DFT results

At the RPBE ΔSCF on r²SCAN+rVV10 geometries level, a surface Ru atom (bonded to O and 9 Ru, and to N of the adsorbate; 0.9 Å below the adsorbate-free surface's top heavy atom; one of 2 alike) beside intact adsorbed Ti(NMe2)4 on Ru(0001) with one hcp-bound O atom per four top-layer Ru atoms (2×2 periodicity) (coverage 0.99 per nm²) (remark: its lab check passed, but had no case like this) shows a Ru 3d5/2 binding energy (referenced to the Fermi level, calibrated to one measured line) of 280.16 eV and a ΔBE(Ru 3d5/2) vs. the substrate peak of 0.16 eV. According to transition-state theory on CCSD(T)//PBE0-D3(BJ), the gas-phase reaction SnI4 + H2S → SnI3(SH) + HI (remark: not checked against measurements; the barrier from the reactants' complex may be much higher) has a log10 of the reaction frequency per molecule (s⁻¹) in 100 Pa of co-reactant at 200 °C of -8.6, a log10 of the reaction frequency per molecule (s⁻¹) in 100 Pa of co-reactant at 300 °C of -6.5 and a log10 of the reaction frequency per molecule (s⁻¹) in 100 Pa of co-reactant at 400 °C of -5.1. At the r²SCAN+rVV10 level, the etch step (*O)2Si(CH3)2 + HF(g) + H2O(g) → (*O)SiF(CH3)2 + *OH + H2O(g) (HF breaking the Si-O back bond, with H2O as the proton's relay) on a-SiO2 with a surface Si-CH3 concentration of 4.1 × 10¹⁴ cm⁻² (at the Si that starts bonded to O at 1.64, O at 1.65, C at 1.84 and C at 1.85 Å, whose 1.65 Å bond breaks, 1.45 nm² cell) (remark: this method missed its lab check on barriers; may include the release of crowding strain; one patch of a glass that a learned potential made; one site of one small amorphous model) shows a transition state energy ETS referenced to the free reactants of 0.12 eV and a ΔE‡_rev (adsorbed products → TS) of 1.06 eV. According to HSE06 on r²SCAN geometries, an O atom (bonded to 1 In, 1 Ga and 2 Zn; 3.50 Å from the defect) at an O vacancy holding one H (charge -1; as H on metal; the missing O was bonded to 1 In, 1 Ga and 1 Zn; nearest metals In at 1.7 Å, Ga at 1.8 Å, Zn at 2.1 Å, Zn at 2.8 Å and Ga at 3.1 Å) in InGaZnO4 quenched into the amorphous state at 3 K ps⁻¹ (remark: such values missed their lab check; a learned potential made the glass; metals trap two of the electrons, and in HSE06 such forms are almost never as stable as charge +1) has a NQCC C_Q for ¹⁷O of -1.61 MHz. According to LAK on r²SCAN geometries, a Zn atom (bonded to 4 O; 3.25 Å from the defect) at interstitial H (charge +1; as a hydroxyl; nearest metals Ga at 2.4 Å, Ga at 2.5 Å, Zn at 2.8 Å, Zn at 2.9 Å and Zn at 3.3 Å) in amorphous Ga-Zn-O with Ga:Zn = 2:1 (remark: such values missed their lab check; a learned potential made the glass; includes a lasting rearrangement of the glass) has a nuclear quadrupole coupling constant C_Q of ⁶⁷Zn of -10.0 MHz. According to LDA, anatase TiO2 with 4 interstitial H and 1 Ti vacancy in 8 formula units (lowest arrangement found, stress-free, space group P1, the ideal anatase cell's axes a ≤ b) (remark: not checked against measurements; includes local shifts around the defects) has a polar displacement parallel to a averaged over titanium sites of 0.000 Å, an average polar displacement of Ti along b of 0.021 Å, an average polar displacement of Ti along c of 0.018 Å and an ionic polarization P_ion (nominal charges) of 5.1 μC/cm2. According to r²SCAN+rVV10, Al_4/InP(110) (clean surface) (lowest heaped or upright form) (remark: the heaped form may be barely stable, or a saddle) has a shortest Al-Al bond length in the cluster of 2.67 Å, a shortest bond length to surface P of 2.42 Å, a net atomic charge summed over the cluster, Bader method of 2.97 e, a Σm_Hirshfeld over the cluster atoms (spin only) of 0.0 Bohr magnetons and a binding energy of the cluster to the surface, relative to the free cluster in the same frozen geometry (positive if bound) of 5.10 eV. At the r²SCAN+rVV10 level, the RuAl(110) surface carrying 4.0 adsorbed bromine atoms per nm², with no adsorbates beforehand (1.00 nm² cell) (remark: from a provisional projection; r2SCAN+rVV10's magnetism here may be an artefact) shows a mean Br-Ru ICOHP (added Br bonded to 1 Al and 2 Ru) of -1.61 eV, a mean Br-Ru bond order ICOBI (added Br bonded to 1 Al and 2 Ru) of 0.29, a mean Br-Al ICOHP (added Br bonded to 1 Al and 2 Ru) of -3.26 eV and a mean Br-Al bond order ICOBI (added Br bonded to 1 Al and 2 Ru) of 0.44. According to LAK on r²SCAN geometries, a Ga atom (bonded to 4 O; 2.52 Å from the defect) at interstitial H (charge -1; as a hydroxyl; nearest metals Ga at 2.5 Å, Ga at 2.5 Å, Ga at 2.6 Å, Ga at 2.7 Å and Ga at 2.7 Å) in amorphous Ga2O3 (remark: such values missed their lab check; a learned potential made the glass; metals trap two of the electrons, and in HSE06 such forms are almost never as stable as charge +1; includes a lasting rearrangement of the glass; the sign means little, as η is near 1) has a ⁷¹Ga quadrupolar coupling constant C_Q of 20.1 MHz. According to HSE06 ΔSCF, a Si atom (bonded to 2 O at 1.63 to 1.65 Å and 2 Si at 2.33 to 2.44 Å; 0.4 Å into the Si from the Si/SiO2 interface at the channel's lower face) in a stack of lanthanum-doped HfO2/SiO2 on (001) silicon (remark: atoms' shifts narrowly missed their lab check; one small model of the interface; the frozen core made Si's shifts 12% too large in test molecules) has a Si 2p core-level shift with respect to the mean binding energy in the silicon interior of 1.81 eV. At the rev-vdW-DF2 level, SiH4 adsorbed on a bare TiC(100) slab (coverage 0.82 per nm², intact) (remark: at best metastable, as a reacted form is lower in r2SCAN+rVV10) shows a shortest bond from adsorbate Si to surface C of 1.86 Å. At the HSE level, a Mo substitutional on Hf (Mo_Hf) in monoclinic hafnium(IV) oxide (remark: less sure for a partly filled d or f shell; the host's gap may be too narrow) shows a charge-state transition level (+/2+) referenced to the VBM of 1.97 eV, a charge-state transition level (+/2+) under the CBM of 3.71 eV, a charge-state transition level (0/+) referenced to the VBM of 2.59 eV, a charge-state transition level (0/+) under the CBM of 3.10 eV, a charge-state transition level (-/0) referenced to the VBM of 3.96 eV and a charge-state transition level (-/0) under the CBM of 1.72 eV. According to RPBE//rev-vdW-DF2, SiHCH2CHCH2_ad → SiCH2CHCH2_ad + H_ad on IrSi (011) (Si-terminated, axes b < a < c) (remark: not checked against measurements) has a reaction energy E_rxn, non-interacting separate adsorbates of -0.34 eV. At the r²SCAN level, In2O3 (Ia-3) with Ga on 6.25% of the In sites (1.9×10²¹ cm⁻³) (periodic array of neutral dopants, site beside 6 O, at the undoped r2SCAN lattice, site symmetry -3, no spin-orbit coupling) (remark: not checked against measurements; another form is close in energy, and other methods may prefer it) shows a calculated doped-supercell band gap (filled to empty bands, sampled k-points) of 1.586 eV. According to r²SCAN with semicore states, a Ga atom (bonded to 4 O at 1.84 to 1.89 Å) in amorphous 1:3:6 indium-gallium-zinc oxide (defect-free, quenched sample 4) (remark: such values missed their lab check; a learned potential made the glass) has a ⁷¹Ga quadrupolar coupling constant C_Q of -8.3 MHz. According to HSE, a Ca substitutional on Dy (Ca_Dy) in bixbyite dysprosium sesquioxide (on the 8a site with 6 O neighbours at a mean 2.28 Å, with the pure elements as reservoirs) (remark: a lower state may be missing; the guest's 4f shell is frozen; not checked against measurements) has a defect formation energy with EF halfway between the VBM and CBM of 2.44 eV, a stable charge state q at midgap EF of -1 e, a formation energy E_f of the defect with charge +2 for a Fermi level at the top of the valence band of 3.97 eV, a formation energy E_f of the defect with charge +1 for a Fermi level at the top of the valence band of 4.11 eV, a formation energy E_f of the defect with charge 0 for a Fermi level at the top of the valence band of 4.61 eV and a formation energy E_f of the defect with charge -1 for a Fermi level at the top of the valence band of 5.18 eV. According to r²SCAN-D4//PBE0-D3(BJ), the gas-phase reaction BiCl2(NH2) → BiCl2 + NH2 (remark: not checked against measurements) has a ΔH_diss(298 K) of the bond of 225.0 kJ mol⁻¹. At the harmonic transition-state theory on r²SCAN+rVV10//rev-vdW-DF2 level, scission of surface-bound Mo(CH3)Cl4 into surface-bound MoCl4 and CH3 on Mo(110) (remark: the same calculation in rev-vdW-DF2 missed its lab check on barriers; only an estimate, as no saddle converged; a reactant or product has no intact minimum) shows a log10(k_rev/s⁻¹) at 300 °C, per site at unit coverages of -1.3. According to DD-r²SCAN, a Ni substitutional on Ti (Ni_Ti) in anatase titanium(IV) oxide (I4_1/amd) (in its lowest form at each charge) (remark: the supercell may bias an open shell's anisotropy; not checked against measurements) has a linear strain dependence of the formation energy under in-plane biaxial tension on (001), defect charge -2, Fermi level pinned at the valence band edge of -172 meV/% and a first derivative of the defect formation energy with respect to tensile strain, [100] uniaxial stress, q = -2, Fermi level pinned at the top of the valence band of -69 meV/%. At the r²SCAN+rVV10 level, a shorted capacitor of tetragonal (P4mm) PbTiO3 (001) between SrO-ended SrRuO3(001) electrodes (21 cation planes thick, ending in TiO2, cubic perovskite SrRuO3 strained to fit the film, abrupt single-domain model, at the interface that the polarization points away from) (remark: not checked against measurements) shows a 2D density of Ti(film)···Sr(electrode) close contacts of 26.6 per nm², a shortest contact distance between film Ti and electrode Sr atoms of 3.36 Å, an interatomic distance averaged over Ti(film)···Sr(electrode) contacts of 3.36 Å, a 2D density of Pb(film)···Sr(electrode) close contacts of 6.6 per nm², a shortest contact distance between film Pb and electrode Sr atoms of 4.00 Å and an interatomic distance averaged over Pb(film)···Sr(electrode) contacts of 4.00 Å. According to r²SCAN + transition-state theory with r²SCAN vibrations, Ni3Si (Pm-3m) (0.2 at.% excess Ni) (remark: this method missed its lab check on diffusion in compounds; uses lower magnetic states in which it wasn't relaxed) has an Arrhenius activation energy of the Ni net-transport diffusion coefficient (not the tracer one) at 300 °C of 2.83 eV, a lg D of Ni at 100 °C, mass-transport diffusivity rather than tracer diffusivity, D in cm² s⁻¹ of -38.0, a lg D of Ni at 300 °C, mass-transport diffusivity rather than tracer diffusivity, D in cm² s⁻¹ of -24.7, a lg D of Ni at 400 °C, mass-transport diffusivity rather than tracer diffusivity, D in cm² s⁻¹ of -21.0, a frequency factor D0 for net Ni transport (not the tracer value) of 2 cm²/s and an activation volume ΔV* of the net-transport diffusion coefficient of Ni (not the tracer coefficient) of 0.93 atomic volumes. According to HSE06 on r²SCAN geometries, bulk SiGe (F-43m) in which 3.12% of the germanium sites are occupied by thallium (impurity density 7.3×10²⁰ cm⁻³) (ordered alloy, periodic array of neutral dopants, at the undoped r2SCAN lattice, no spin-orbit coupling) (remark: not checked against measurements) has a doping-induced valence band edge shift (aligned at the host cores) of 0.211 eV, a band-unfolding weight of the VBM state of 87 %, a Tl character of the VBM of 6.6 %, a CBM energy of the doped crystal relative to the pristine CBM, after alignment at the host cores of 0.052 eV, an unfolded weight at the conduction band edge Ec of 98 % and a Tl share of the CB edge of 1.3 %. According to DD-RSH-CAM, the B interstitial (B_i) in silicon carbodiimide nitride (Si2CN4) (Aea2) (remark: a lower state may be missing; this method missed its lab check on levels) has a FWHM at 300 K of the luminescence from hole capture by a centre of charge 0 of 1.17 eV. At the LAK + Landauer transport level, S substituting for Sc at the Σ11 (113)[1-10] symmetric tilt grain boundary in L12 Al3Sc (0.9 solute atoms per nm²) (remark: the same calculation in r2SCAN missed its lab check on pure metals' clean boundaries; may not be converged) shows an increase in resistance-area product over the clean boundary of 0.050 fΩ m², a specific resistance of 1.82 fΩ m², an average electron reflection coefficient of 51.0 % and a conductance per area from the Landauer formula of 0.2796 ×10¹⁵ S/m². At the r²SCAN+rVV10 level, the reaction P-O + H2O → P-OH + H-O of one molecule with one P-O bond in borophosphosilicate glass with three B and two P to 14 Si (modelled as Si28B6P4O75) (at one 1.58 Å bond picked for a low product, with the attacked P bonded to 4 O, and the leaving O to 1 P and 1 Si at an angle of 122° to the bond, with the molecule beside it, before it reacts) (remark: the glass is a bond-switching model) shows a Bader charge on the attacked P atom of 3.74 e, a Bader charge q(O) of the leaving atom of -1.59 e, a partial charge (Bader) on the molecule's O of -1.26 e and a Bader charge of the transferred hydrogen of 0.64 e. According to ωB97X-D3(BJ), gaseous Mo(SiH3)F5 (name: pentafluoro(silyl)molybdenum) has a Mo–Si interatomic distance of 2.533 Å, a shortest Mo–F bond length (central atom to ligand) of 1.835 Å, a longest center-to-ligand Mo–F distance of 1.859 Å, a minimum F-Mo-F angle of 81 °, a largest angle subtended at Mo by two F atoms of 146 ° and a F-Mo-Si bond angle (min.) of 72 °. At the RPBE//rev-vdW-DF2 level, the (101) surface of Ni2Si (Pnma) (outer planes as cut: Ni/Ni/Si/Ni at depths of 0.0/0.9/1.1/1.4 Å, axes: 5.0 × 3.7 × 7.0 Å) (remark: not checked against measurements) shows an electron work function of 4.47 eV. Experiment gives Ni2Si (Pnma) a work function of 4.94 eV. According to PBEsol on HSE06 geometries, an As–vacancy defect pair (As_N–V_Ga) in gallium mononitride (GaN) (charge -2, spin 1/2, about Cs symmetry, nucleus: Ga with 4 N at 1.87 to 1.97 Å, 3.38 Å from the atom with the most spin, mean of 2 alike) (remark: the isotropic part lacks core polarization) has an A_iso(⁶⁹Ga) of -18.4 MHz and an anisotropic part (A∥ − a_iso)/2 of the ⁶⁹Ga hyperfine interaction of -0.39 MHz. At the ωB97M-V//ωB97X-D3(BJ) level, the gas-phase dissociation GaMe2(NMe2)⁻ → GaMe2⁻ + NMe2 (remark: not checked against measurements; the ion is at best metastable) shows a reaction energy for dissociation at 0 K of 2.18 eV. At the PBEsol on rescaled r²SCAN geometries level, a freestanding (110) thin film (t = 0.65 nm) of zirconium(III) nitride (ZrN) (Fm-3m) (4 atomic layers) (remark: functionals differ widely on its moments) shows a N(EF) of 0.361 states/(eV atom). According to ωB97M-V/SMD//B3LYP-D4 with no outer waters, the neutral complex [B(C6H6O7)(OH)(H2O)] in water (tetrahedral, singlet, ligand bound by 1 alcohol O and 1 carboxyl O, protonated at carboxyl O ×2; ligand, in any protonation state: citrate) has a Wiberg bond order from B to the ligand's alcohol O of 0.77, a B–O(carboxyl) Wiberg bond index of 0.70, a WBI of the B–O(hydroxide) bond of 0.94 and a WBI(B–OH₂) of 0.55. According to RPBE, Ru substituting for Al at the metastable form of the coincidence interface of RuAl(110) with O-terminated α-quartz SiO2(0001) (one antisite atom per 1.26 nm², matched at 10:6 surface cells, rotated by 0°, SiO2 strained by 1.1% and -1%) (remark: the same calculation in r2SCAN missed its lab check; an idealized interface, with no sites tried inside the SiO2; the partner has distorted; the clean interface may be only metastable; the host has moments that may be an artifact; the interface was relaxed in a higher electronic state; the conductor would break within itself first; the fracture surfaces are metastable; the bare oxygen-rich face may have a lower form) has a Rice–Wang ΔW_sep per antisite atom (RuAl fracture surface, < 0 embrittling) of 0.20 eV.